{"compound": "CuSn4", "space_group": "Ccce", "system": "(110) surface, 8.5 Å film", "method": "GGA-PBE", "remark": "doubtful", "electronic density of states near the Fermi level (within about 0.2 eV) [states/eV per atom]": 0.431}